Computed values

fluorinated β-Ga2O3(010), with 11.6 F per nm², ligand transfer F* + AlCl(CH3)2 → CH3* + AlFCl(CH3), which hands CH3 to a top Ga atom (originally bonded to 3 F and 2 O; already with 1 CH3 in place of as many F), 1.37 nm² cell | r2SCAN+rVV10 (remark: not checked against measurements; the surface is metastable, as it has a lower form) | adsorption energy before reaction (negative if bound) -2.20 eV | reaction energy (from the separated reactants to the adsorbed products, before desorption) -0.77 eV
gas-phase ligand exchange Cu(dmap)2 + SiH2Cl2 → Cu(dmap)Cl + SiH2ClOCH(CH2N(CH3)2)(CH3), dmap: 1-dimethylamino-2-propoxide | r2SCAN-D4//ωB97X-D3(BJ) (remark: not checked against measurements; the saddle lies below the separated products) | activation enthalpy at 298 K (from separated reactants, doublet path) -44.3 kJ/mol
reaction Ir(CH2CHCH2)3(a) → Ir(CH2CHCH2)2(CH2CCH2)(a) + H(a) on IrSi(011), Si termination, b < a < c axis convention | harmonic transition-state theory on r2SCAN+rVV10//rev-vdW-DF2 (remark: the same calculation in rev-vdW-DF2 missed its lab check on barriers) | log10 of the forward rate constant in s⁻¹ (200 °C) 1.1 | log10 of the forward rate constant in s⁻¹ (300 °C) 3.3 | log10 of the forward rate constant in s⁻¹ (400 °C) 4.8 | log10 of the backward rate constant in s⁻¹ (300 °C, per site at unit coverages) -11.5 | log10 of the reaction probability per collision from the gas (300 °C) 0.0
V_O near the Al2O3/Al0.25Ga0.75N(0001) interface, N-face (000-1) Al0.25Ga0.75N/a-Al2O3 interface 2, site 3.2 Å into the Al2O3, bonded to 3 Al | HISS (remark: one site in one model; includes a wider rearrangement of the stack; not converged with the cell's size; a lower structure may be missing; the same calculation in HSE06 missed its lab check) | effective correlation energy U (charge +1) 0.64 eV
gallium dangling bond back-bonded to three nitrogen atoms near the interface of Si3N4 on polar GaN faces, 0.6 Å into the GaN from interface 1, the Ga face, (0001), of GaN against Si3N4, total charge 0, reaction: Ga• + H2O → Ga-OH + H | RPBE (remark: one path at one site in one model; the bonds that change differ from those named; the released atom ends up bonded, not free; not checked against measurements) | energy of the transition state relative to the neutral dangling bond alone and H2O in the gas 1.62 eV
hydroxylated rutile SnO2(110), with 4.7 terminal OH and 4.7 bridging OH per nm², after replacing 7.0 OH per nm² by Cl, reaction OH(surface) + HCl(g) → Cl(surface) + H2O(g), in-plane supercell area: 1.29 nm2 | rev-vdW-DF2//r2SCAN+rVV10 (remark: not checked against measurements; sensitive to the slab's thickness) | mean reaction energy (from zero up to this coverage) -0.11 eV | mean reaction energy (from 4.7 per nm² up to this coverage) 0.18 eV
NiAl [#221], Mg on the Al site | RPBE (remark: not checked against measurements) | formation energy relative to that of Mg's most stable site (extreme Ni-rich limit, where a native defect costs no energy) 0.00 eV | formation energy relative to that of Mg's most stable site (extreme Al-rich limit, where a native defect costs no energy) 0.00 eV | formation energy relative to that of Mg's most stable site (chemical potentials midway between their two extremes) 0.00 eV
dissociative electron capture by gaseous CF3CHFCHF2 to form the CF3CHF⁻ anion and neutral CHF2, parent molecule: 1,1,1,2,3,3-hexafluoropropane | PBE0-D3(BJ)//ωB97X-D3(BJ) (remark: not checked against measurements) | thermochemical threshold energy at 0 K 2.39 eV
amorphous SiO2 with 4.1 OH per 100 Å² of surface, reaction [C5H9O2]* + MoO2Cl2 → Cl* + [C5H9O2]MoO2Cl at a full inhibitor layer of pivalic acid (bound by tBuCOOH + OH* → C5H9O2* + H2O; 2.8 per nm²), less one molecule per cell,, 1.45 nm² supercell, gas pressure 10 Pa | transition-state theory on optB88-vdW//r2SCAN+rVV10 (remark: not checked against measurements; one patch of a glass that a learned potential made; the slab has a lower form; with estimated vibrations) | log10 of the rate constant of the reaction from the adsorbed state in s⁻¹ (400 °C) 0.7
free-standing ZrO2 slab (parent phase: monoclinic P21/c, orientation: (-111), cation layers: 6), bare, doped with 1 Si for Zr per 44 Å² cell, dopants in the outermost cation layer | r2SCAN on r2SCAN+rVV10 geometries (remark: not checked against measurements) | solution energy (taking up α-cristobalite and giving off monoclinic ZrO2) 1.013 eV per Si | change on doping in the vacuum-level step (face near the dopants minus far face) 0.70 eV
gaseous SiCl2(py), name: dichloro(pyridine)silicon | binary-encounter-Bethe (BEB) theory on Hartree-Fock orbitals with an ωB97M-V threshold (remark: not checked against measurements) | electron-impact ionization rate coefficient (Maxwellian electrons, kT = 2 eV) 8.8e-16 m³/s | electron-impact ionization rate coefficient (Maxwellian electrons, kT = 3 eV) 5.8e-15 m³/s | electron-impact ionization rate coefficient (Maxwellian electrons, kT = 5 eV) 3.3e-14 m³/s | electron-impact ionization rate coefficient (Maxwellian electrons, kT = 10 eV) 1.6e-13 m³/s
N2* decomposition into 2 N* over N-covered, Si-terminated tetragonal MoSi2(112) (9.7 N/nm² before reaction), periodic surface cell of 1.24 square nanometres | rev-vdW-DF2 (remark: not checked against measurements; the surface itself rearranges; the layer rearranges into a lower form than its reference; the layer has a lower arrangement that the search missed; may include a further rebuilding of the surface) | reaction energy (each species adsorbed separately) -0.98 eV